Ba3Sr2Pd (Immm), (100) surface, 8.7 Å film by MS-PBEl => density of electronic states g(E) within roughly 0.2 eV on either side of the Fermi level 1.014 states/eV per atom